{"compound": "an O vacancy in amorphous In-Ga oxide (In:Ga = 1:5)", "system": "180-atom sample no. 2", "method": "HSE06 (relaxed in HSE06)", "remark": "a learned potential made the glass; not checked against measurements; the RPA puts such levels lower in energy", "CTL (+2/0) depth from the CBM, most stable site at each charge [eV]": 0.12}
{"compound": "the gas-phase reaction SnH2I2 → SnH2I + I", "method": "CCSD(T)//PBE0-D3(BJ)", "BDE at 298 K [kJ mol⁻¹]": 258.3}
{"compound": "zinc oxide", "system": "Li interstitial defect, in the lowest form on its migration path", "method": "HSE", "remark": "a rival form or path lies close; not checked against measurements", "lowest principal elastic dipole moment at charge +1 and EF = Ev (positive sign: defect expands the lattice) [eV]": 4.8, "second-largest principal value of the elastic dipole tensor Pij at q = +1 with the Fermi level at the valence band edge (positive sign for expansion) [eV]": 5.8, "P_max(q = +1, EF = E_VBM), largest eigenvalue of the elastic dipole tensor (positive = expansion) [eV]": 5.8}
{"compound": "amorphous 1:3:2 indium-gallium-zinc oxide", "system": "H atom (of a hydroxyl; nearest O at 0.972 and 2.07 Å; its O has Zn at 2.02 Å (which has 4 O), Ga at 2.14 Å (6 O), In at 2.28 Å (5 O)) at interstitial H (charge +1; as a hydroxyl; nearest metals Zn at 2.4 Å, Zn at 2.5 Å, Ga at 2.6 Å, Zn at 2.7 Å and In at 2.7 Å)", "method": "LAK on r2SCAN geometries", "remark": "such values missed their lab check, which had only other elements; a learned potential made the glass", "electric quadrupole coupling constant C_Q of the ²H nucleus [MHz]": 0.276, "ηQ": 0.06}
{"compound": "reactant complex of the gas-phase oxidative addition Rh(hfac)(CO) + NH3 → RhH(hfac)(NH2)(CO)", "system": "singlet; hfac: hexafluoroacetylacetonate", "method": "ωB97X-D3(BJ)", "relative entropy at 298 K and 1 bar (vs. separated reactants) [J/(mol K)]": -156.2, "sum of Hirshfeld atomic charges Σq over the fragment from reactant 1 [e]": -0.26}
{"compound": "Cd-substituted GaAs (F-43m, 1.56% Cd occupancy on the Ga site, 3.4×10²⁰ cm⁻³)", "system": "periodic array of neutral dopants, at the undoped r2SCAN lattice, no spin-orbit coupling", "method": "r²SCAN", "remark": "the same calculation in HSE06 missed its lab check", "computed Eg(charged) − Eg(neutral) for the undoped host with as many holes in jellium [eV]": 0.003, "blue shift of the absorption edge of the undoped host at the same hole concentration in jellium [eV]": 0.287, "Drude effective mass of the pure host with as many valence-band holes on a homogeneous negative background [mₑ]": 0.397, "unscreened plasma energy Ep of the host crystal with the same hole density compensated by jellium instead of dopant ions [eV]": 1.09}
{"compound": "anatase TiO2 with 2 Sn for Ti in 8 formula units", "system": "one quasi-random cell, stress-free, space group C2/m, the ideal anatase cell's axes a ≤ b, single domain at 0 K and fixed strain", "method": "GGA-PBEsol", "remark": "the same calculation in r2SCAN+rVV10 missed its lab check", "differential permittivity along a averaged over fields from −1 to +1 MV/cm": 59.7, "Pa(1 MV/cm) − Pa(0) [μC cm⁻²]": 5.20, "Wst (1 MV/cm, E ∥ a) [J/cm³]": 2.52}
{"compound": "the gas-phase ion-pair formation e⁻ + AlCpH → AlCp⁺ + H⁻ + e⁻", "method": "CCSD(T)//ωB97X-D3(BJ)", "remark": "not checked against measurements", "thermochemical threshold at 0 K [eV]": 8.05}